formula, case, method, reacting Al-C distance at the transition state [Å], reacting Al-Mo distance at the transition state [Å], reacting C-Mo distance at the transition state [Å]
Mo(110) (clean surface), "reaction Al(iBu)3 → Al(iBu)2* + iBu* (Al(iBu)3 = triisobutylaluminium) at a full inhibitor layer of aniline (bound by aniline → C6H6N* + ½ H2; 2.6 per nm²), less one molecule per cell,, 1.54 nm² supercell", r2SCAN+rVV10, 2.60, 2.97, 2.34